compound; space group; system; functional; work function [eV]; measured
(110)-oriented LiGe surface; I4_1/a; Li-terminated, with Ge beneath; r²SCAN; 3.75; -
(100)-oriented Y5Si4 surface; Pnma; Si-terminated, with 2 Y beneath; r²SCAN; 3.20; -
(110)-oriented Cu2InSeS2 surface; Cc; terminated by a half-occupied layer of S, with CuSe beneath; r²SCAN; 5.63; -
Zr2Sb; I4/mmm; (101) surface, ending in Zr over Sb; r²SCAN; 3.28; -
(110)-oriented ScCrO4 surface; I4_1/amd; terminated by 2 O, with ScCr beneath; r²SCAN; 5.49; -
(100)-oriented NbO-type tungsten mononitride surface; -; W2N-terminated, with WN2 beneath; r²SCAN; 3.38; WN (phase not stated): work function = 5 eV
(100)-oriented ZrPtGe surface; Pnma; Zr-terminated, with Pt beneath; r²SCAN; 3.01; -
(100)-oriented YbNi4Cd surface; F-43m; terminated by 2 Ni, with Yb beneath; r²SCAN; 4.22; -
FePd7; I4/mmm; (101) surface, ending in Pd over Pd, Pd, Pd, Pd, Pd and Fe; r²SCAN; 4.81; -
(10-10)-oriented Y3Mg3PdGa2 surface; P-62m; Y-terminated, with Ga beneath; r²SCAN; 3.16; -
(100)-oriented HoPt2Si surface; Pnma; Ho-terminated, with Si beneath; r²SCAN; 2.92; -
(11-21)-oriented Sc3O surface; P6_3/mcm; O-terminated, with Sc beneath; r²SCAN; 3.43; -
(100)-oriented Ca5Ag4Zn surface; P4/mmm; terminated by 5 Ca, with Ag4Zn beneath; r²SCAN; 3.08; -
(0001)-oriented HfZrSbP surface; P6_3mc; Zr-terminated, with P beneath; r²SCAN; 4.04; -
HoCu4In; F-43m; (111) surface, ending in 3 Cu over In; r²SCAN; 4.23; -
Ba3Mg2Sb4; C2/m; (001) surface, ending in Ba over Sb; r2SCAN+rVV10; 3.40; -
BiAsSe; C2/m; (001) surface, ending in Se over Bi; r2SCAN+rVV10; 4.86; -
(111)-oriented MgCu2-type ZrZn2 surface; -; Zr-terminated, with Zn beneath; r²SCAN; 3.60; -
(102)-oriented SrCaGe2 surface; Pmc2_1; Ge-terminated, with Ca beneath; r²SCAN; 3.40; -
(100)-oriented Ti4AlBi2 surface; I4/mcm; terminated by a half-occupied layer of Bi, with Ti, a half-occupied layer of Bi and Ti beneath; r²SCAN; 4.54; -
(101)-oriented LaYMn4Ge4 surface; P4/mmm; terminated by 2 Ge, with 2 Mn beneath; r²SCAN; 4.67; -
(0001)-oriented Zr5AlSn3 surface; P6_3/mcm; terminated by Al (out of Zr2Al), with Zr3Sn3 beneath; r²SCAN; 4.17; -
La2NiRhZn4; Amm2; (001) surface, ending in La over 2 Zn and Ni; r²SCAN; 2.59; -
(001)-oriented LaCo2As2 surface; I4/mmm; La-terminated, with As beneath; r²SCAN; 2.53; -
(211)-oriented Y3Au3Sb4 surface; I-43d; Sb-terminated, with Y beneath; r²SCAN; 4.03; -
(001)-oriented La2Pt3CuSi4 surface; P-4m2; Pt-terminated, with 2 Si beneath; r²SCAN; 4.88; -
(101)-oriented YZrSb surface; I4/mmm; Sb-terminated, with Zr beneath; r2SCAN+rVV10; 4.27; -
(001)-oriented MgTaN2 surface; I4_1/amd; MgTaN2-terminated, with MgTaN2 beneath; r²SCAN; 2.63; -
YCoGe; Pnma; (101) surface, ending in YGe over Y; r²SCAN; 2.98; -
(010)-oriented barium monogermanide surface; Cmcm; Ba-terminated, with Ge beneath; r²SCAN; 1.63; -
(0001)-oriented LaNiIn surface; P-62m; Ni2In3-terminated, with La3Ni beneath; r²SCAN; 4.09; -
(0001)-oriented Zr2RuAl3 surface; P6_3/mmc; Zr-terminated, with Ru beneath; r²SCAN; 3.96; -